Calculations on HfTi<sub>2</sub>AlN (Cmcm, no. 63) with TM (remark: doubtful: it includes the strain energy of another functional's geometry) yield an E<sub>f</sub> of -1.04 eV per atom.
Calculations on the La<sub>5</sub>SnTe<sub>4</sub> (110) surface (I4/m, no. 87) (14.4-Å-thick slab) with HSE03 yield an E<sub>vac</sub> − E<sub>F</sub> of 2.66 eV.
With PET-MAD-S 1.6 (machine-learned potential), we obtain for Au<sub>2</sub>Ag<sub>8</sub>InSn (P-1, no. 2) a Hill-averaged shear modulus G<sub>H</sub> of 18.98 GPa, a polycrystalline Young's modulus (Hill) of 52.90 GPa, a Γ-point frequency of the computational cell's topmost phonon branch of 144.9 1/cm, a mixing energy relative to AuAg<sub>4</sub>In and AuAg<sub>4</sub>Sn in the C2/m structure of -0.172 meV per atom, a Hill-averaged Poisson ratio of 0.393 and a longitudinal acoustic velocity (polycrystalline average) of 3.097 km s⁻¹.
Calculations on a two-dimensional crystal of Bi<sub>2</sub>S<sub>2</sub>Te (R-3m, no. 166) (1-layer-thick film) with PBEsol+D3(BJ) yield an ionization potential of 6.16 eV.
Calculations on H<sub>N</sub> in θ-TaN (1/18 substitution) with r2SCAN+rVV10 yield a density of states within about 0.4 eV of the Fermi energy of 0.206 states/eV per atom.
With PBEsol, we obtain for Ca<sub>2</sub>SF<sub>2</sub> (I4/mmm, no. 139) (remark: doubtful: it relaxed to a cell whose proportions differ from the given one's by over 8%) a c<sub>44</sub> of 6.49 GPa and a Hill-averaged Poisson ratio of 0.352.
With PBEsol, we obtain for Ba<sub>Y</sub> (site 2 of 2) in CaY<sub>2</sub>ZrO<sub>6</sub> (R3, no. 146) (1/8 substitution) a substitutional energy of 4.70 eV.
Calculations on the (100) surface of Y3Pd2 (P4/mbm) (15.4 Å film) with r2SCAN+D3(BJ) yield a calculated energy gap of 0.00 eV.